Simulation summary

formula; symmetry; system; functional; remark; result; measured
ZnSb2; I4122; -; r2SCAN+rVV10; -; "G-modulus 22 GPa; E 56 GPa"; -
lutetium indium oxide (LuInO3); P63cm; -; r2SCAN, averaged at 300 K, over all directions; -; average effective mass of holes 2.77 m_0; -
Sr2PdAl2 intermetallic; C2/c; (100) surface; DFT-r2SCAN; -; surface energy σ 0.75 J/m^2; -
rubidium potassium telluride (RbKTe); P4/nmm; -; AMSET without the carriers' screening of phonons (r2SCAN's bands fitted to HSE06's, with spin-orbit coupling); -; "ratio of POP to total scattering rate for holes in the pristine crystal at T = 600 K 98 %; ratio of the maximum p-type power factor along the best axis to the worst-axis power factor at the same carrier concentration (AMSET, 600 K) 39.9; (S²σ)_max for hole doping along the highest-PF axis (AMSET, T = 600 K) 1.4 μW/(cm K²); hole conductivity σp from AMSET (10¹⁹ holes/cm³, 600 K) 1 S/cm; hole drift mobility μ computed using AMSET at a carrier density of 10¹⁹ cm⁻³ and 600 K 1 cm²/(V s)"; -
mercury beryllium selenide (Hg4BeSe5); I-4; -; BSE on r2SCAN; -; "Be K-edge XLD 1.30 Mb; BSE depth of the lowest-energy Be K-edge XAS peak below the CBM -4.1 eV"; -
ordered Mg0.25Zn0.75S; P-43m; -; strained cells' levels (r2SCAN, without spin-orbit coupling); -; electron DP constant 5.6 eV; -
zirconium vanadium telluride (ZrV2Te4); C2/m; -; r2SCAN+rVV10; -; total magnetic moment per atom 0.00 μB per atom; -
MnAl2Si; P63/mmc; -; r2SCAN+DMFT at 600 K with a fixed double counting; with mostly assumed scattering; electronic contribution to the thermal conductivity of the paramagnetic phase at 600 K (DMFT) 26.3 W m⁻¹ K⁻¹; -
hafnium tantalum carbide (Hf5TaC4); C2/m; -; DFT-r2SCAN; -; formation energy from the elements -0.82 eV atom⁻¹; -
potassium ruthenium oxide (K4RuO5); C2; -; DFT-r2SCAN; -; "G-modulus 16 GPa; E 41 GPa"; -
Ca2Mn3O8; C2/m; -; Boltzmann equation in r2SCAN+U; -; "proportion of κ_lat due to intermode phonon tunnelling at 300 K (Boltzmann transport, r²SCAN+U) 2.00 %; mode-averaged phonon linewidth normalized by frequency at 300 K in r2SCAN with a Hubbard U correction 0.8 %"; -
β-lithium orthotantalate; -; -; DFT-HSE06; -; total magnetic moment per atom 0.00 μB per atom; -
Ca2ZrTiGe2O10; P-1; -; DFT-r2SCAN; -; "theoretical density 4.31 g cm⁻³; energy above the convex hull of competing phases 5 meV per atom; E_coh per atom 6.09 eV atom⁻¹"; -
ordered Sr0.5Ca1.5Si; P21/m; -; DFT-r2SCAN; -; calculated band gap 0.62 eV; -
UMn intermetallic; Fd-3m; -; r2SCAN, quasi-harmonic to first order; -; "r²SCAN orientation-averaged coefficient of linear thermal expansion at 300 K 14.48 ppm/K; r²SCAN mean coefficient of linear thermal expansion (CLTE) between 300 and 1000 K 15.5 ppm/K; average Grüneisen parameter at 300 K (r2SCAN) 1.64; r2SCAN thermal pressure coefficient at 300 K 3.99 MPa/K"; -
titanium dioxide(H); -; -; r2SCAN+U; -; "κL along a at 300 K (BTE, r2SCAN+U) 4.53 W m⁻¹ K⁻¹; r2SCAN+U phonon thermal conductivity in the b direction at 300 K from the Boltzmann transport equation 4.53 W m⁻¹ K⁻¹; κL along c at 300 K (r2SCAN+U, phonon BTE) 9.10 W m⁻¹ K⁻¹; lattice thermal conductivity along the most conductive direction at 300 K (BTE, r2SCAN+U) 9.10 W m⁻¹ K⁻¹; mean free path at which the normalized cumulative κph reaches 0.5 at 300 K in r²SCAN+U BTE calculations 35.1 nm; κl,avg (300 K, isotopically pure, BTE, r²SCAN+U) 6.07 W m⁻¹ K⁻¹"; TiO2 (rutile, P42/mnm): thermal conductivity 8.79 W/(m K) (single crystal, in the basal plane, 291 K), thermal conductivity 12.85 W/(m K) (single crystal, along c, 300 K)
arsenopyrite-type RuSbTe; P21/c; -; derived from AMSET without the carriers' screening of phonons (r2SCAN's bands fitted to HSE06's, with spin-orbit coupling), and from the phonons' Boltzmann equation (r2SCAN+rVV10); -; ZT_max (n-type, T = 600 K, κph scaled from 300 K) 0.239; -
ordered MgSe0.2S0.8; R-3m; -; DFT-HSE06; -; calculated band gap 2.95 eV; -
gallium technetium chloride (Ga2TcCl6); Fm-3m; -; DFT-r2SCAN; -; calculated band gap 1.79 eV; -
strontium bismuth telluride (SrBi2Te4); R-3m; -; DFT-PBEsol; -; "theoretical density 6.97 g cm⁻³; energy above the convex hull of competing phases 34 meV per atom"; -
manganese oxide (Mn5O8); C2/m; -; r2SCAN+rVV10; -; "G-modulus 61 GPa; E 162 GPa"; -
Sc4BSe3; R-3m; -; DFT-r2SCAN; -; "spectral width of the hyperbolic region 0.00 eV; C* 17; L* colour parameter 65; color coordinate a* 11; b* value 13; minimum plasma energy over polarizations 2.07 eV"; -
titanium iron arsenide (Ti4Fe2As3); Amm2; (122) surface; DFT-r2SCAN; -; surface energy σ 1.61 J/m^2; -
In3AsTe3; Cm; -; DFT-HSE06; -; "calculated smallest direct gap 0.38 eV; theoretical density 5.55 g cm⁻³; energy above the convex hull of competing phases 13 meV per atom"; -